Calculated properties

Compound & Symmetry & Theory & Energy of formation [eV per atom] & expt. \\
\hline
Li4Ni4FeO9 & C2/m & r²SCAN+U & -1.54 & - \\
PdBe5 & P63mc, no. 186 & r2SCAN & -0.30 & - \\
BaCuSbSe3 & Cc, no. 9 & HSE06 & -0.96 & - \\
LiLaMgNiIn2 & Cmcm, no. 63 & PBE & -0.29 & - \\
InGaTe2 & R3m, no. 160 & r2SCAN & -0.29 & - \\
CuAl & Pm-3m & PBEsol & -0.16 & CuAl (C2/m): formation enthalpy = -9.8 kcal/mol (298 K) \\
ZnGeS2 & Pnma, no. 62 & r2SCAN & -0.58 & - \\
RbKP3 & Fmmm & r²SCAN+rVV10 & -0.56 & - \\
TlSnVO4 & R3m, no. 160 & r²SCAN+rVV10 & -1.88 & - \\
CaHgSn2O6 & R3 & HSE06 & -1.69 & - \\
AuZn2 & Cmcm, no. 63 & r2SCAN & -0.19 & - \\
CsCu2InTe3 & Ama2 & r²SCAN+rVV10 & -0.46 & - \\
RbSc5Te8 & C2/m & r²SCAN+rVV10 & -1.47 & - \\
KBeBr3 & C2/m, no. 12 & r²SCAN+rVV10 & -1.50 & - \\
CsTl(NO3)2 & Pmm2, no. 25 & r2SCAN & -0.82 & - \\
Na2Pb2O3 & C2/m, no. 12 & r2SCAN & -1.36 & - \\